Computed values

According to DFT-HSE06, ordered In<sub>0.75</sub>Ga<sub>0.25</sub>Bi (space group P-4m2) has an electronic density of states near the Fermi level (within about 0.2 eV) of 0.033 states/eV per atom. According to OFR2, MoRbSeO<sub>6</sub> (space group P312) (+1% uniaxial strain parallel to [11-20]) has an electronic density of states near the Fermi level (within about 0.2 eV) of 0.193 states/eV per atom, a strain energy of -0.110 meV/atom and an applied uniaxial stress (σ > 0 for tension) of 1.040 GPa.